{"compound": "bare monoclinic ZrO2(001)", "system": "surface Zr atom (bonded to 6 O, and to O of the adsorbate; 1.1 Å below the adsorbate-free surface's top heavy atom) beside reacted acetylacetone (enol) (split into C5H7O2 (on Zr) and H (on O)), coverage 0.93 per nm²", "method": "r2SCAN ΔSCF on r2SCAN+rVV10 geometries", "remark": "its lab check passed, but had no case like this; the surface is metastable, as it has a lower form; other products may be lower; less sure for a transition metal in a compound", "Zr 3d5/2 BE shift from the substrate signal [eV]": -0.05, "initial-state component of the Zr 3d5/2 binding energy shift with respect to the substrate line [eV]": -0.14, "Zr 3d5/2 core-level shift from the substrate line (final-state part only) [eV]": 0.09}